Computed values

amorphous GeSe2 network, one CO2 molecule, at one cell's lowest site, centred 3.47 Å from the nearest atom of the undisturbed glass, closest contact O to Se 3.31 Å, at rest by r2SCAN+rVV10 (remark: a learned potential made the glass) => Bader charge of the molecule -0.07 e, longest bond length in the molecule 1.171 Å, largest displacement of an atom of the glass 0.06 Å, strain energy of the glass 0.01 eV
amorphous Sc2O3, one triplet O2 molecule, at one cell's bottleneck, centred 1.96 Å from the nearest atom of the undisturbed glass, closest contact O to O 2.02 Å, at the transition state by r2SCAN+rVV10 (remark: a learned potential made the glass; bonds of the glass change; the search can miss sites where the gas takes an electron or reacts; for the intact gas, which may also react with the glass; the gas is partly an ion, which semilocal DFT favours; some of the gas's spin passes to the glass; a lower path may be missing) => Bader charge of the molecule -0.79 e, share of the free molecule's spin that stays on it 0.52, bond length in the molecule 1.346 Å, largest displacement of an atom of the glass 1.29 Å, strain energy of the glass 2.72 eV, strain energy that stays once the gas is removed 0.32 eV
amorphous GeO2 network, one N2 molecule, at one cell's bottleneck, in a ring of 7 Ge and 7 O atoms, centred 2.38 Å from the nearest atom of the undisturbed glass, closest contact N to O 2.70 Å, at the transition state by r2SCAN+rVV10 (remark: a learned potential made the glass) => Bader charge of the molecule -0.02 e, bond length in the molecule 1.112 Å, largest displacement of an atom of the glass 0.49 Å, strain energy of the glass 0.26 eV
amorphous GeS2 network, one N2 molecule, at one cell's bottleneck, centred 2.48 Å from the nearest atom of the undisturbed glass, closest contact N to S 2.76 Å, at the transition state by r2SCAN+rVV10 (remark: a learned potential made the glass; one of the path's saddles is unconfirmed, so the barrier may be too low) => Bader charge of the molecule -0.05 e, bond length in the molecule 1.113 Å, largest displacement of an atom of the glass 0.49 Å, strain energy of the glass 0.31 eV
amorphous Ga2O3 network, one triplet O2 molecule, at one cell's lowest site, centred 2.08 Å from the nearest atom of the undisturbed glass, closest contact O to O 2.57 Å, at rest by r2SCAN+rVV10 (remark: a learned potential made the glass; the search can miss sites where the gas takes an electron or reacts) => Bader charge of the molecule -0.08 e, share of the free molecule's spin that stays on it 0.96, bond length in the molecule 1.222 Å, largest displacement of an atom of the glass 0.50 Å, strain energy of the glass 0.39 eV
boron-doped amorphous silica (4 B per 15 Si, Si30B8O72 supercell), one CO2 molecule, at one cell's lowest site, centred 2.96 Å from the nearest atom of the undisturbed glass, closest contact O to B 2.79 Å, at rest by r2SCAN+rVV10 (remark: the glass is a bond-switching model) => Bader charge of the molecule -0.01 e, longest bond length in the molecule 1.169 Å, largest displacement of an atom of the glass 0.05 Å, strain energy of the glass 0.02 eV
regular-density glassy SiO2 (structure created by bond switching), one HCl molecule, at one cell's lowest site, centred 2.74 Å from the nearest atom of the undisturbed glass, closest contact H to O 1.74 Å, at rest by r2SCAN+rVV10 (remark: the glass is a bond-switching model) => Bader charge of the molecule -0.01 e, bond length in the molecule 1.299 Å, largest displacement of an atom of the glass 0.16 Å, strain energy of the glass 0.08 eV
amorphous As2Se3, one CO molecule, at one cell's bottleneck, centred 2.24 Å from the nearest atom of the undisturbed glass, closest contact C to As 2.77 Å, at the transition state by r2SCAN+rVV10 (remark: a learned potential made the glass; one of the path's saddles is unconfirmed, so the barrier may be too low; a lower path may be missing) => Bader charge of the molecule -0.11 e, bond length in the molecule 1.144 Å, largest displacement of an atom of the glass 0.92 Å, strain energy of the glass 0.68 eV
amorphous Hf2Si2O5N2 network, one H2O molecule, at one cell's lowest site, centred 2.17 Å from the nearest atom of the undisturbed glass, closest contact H to O 1.76 Å, at rest by r2SCAN+rVV10 (remark: a learned potential made the glass; for the intact gas, which may also react with the glass) => Bader charge of the molecule -0.03 e, longest bond length in the molecule 0.990 Å, largest displacement of an atom of the glass 0.33 Å, strain energy of the glass 0.79 eV
amorphous ZrO2 network, one triplet O2 molecule, at one cell's bottleneck, in a ring of 4 Zr and 4 O atoms, centred 1.43 Å from the nearest atom of the undisturbed glass, closest contact O to O 2.07 Å, at the transition state by r2SCAN+rVV10 (remark: a learned potential made the glass; the search can miss sites where the gas takes an electron or reacts; for the intact gas, which may also react with the glass; the gas is partly an ion, which semilocal DFT favours; some of the gas's spin passes to the glass; a lower path may be missing) => Bader charge of the molecule -0.55 e, share of the free molecule's spin that stays on it 0.65, bond length in the molecule 1.325 Å, largest displacement of an atom of the glass 0.88 Å, strain energy of the glass 2.04 eV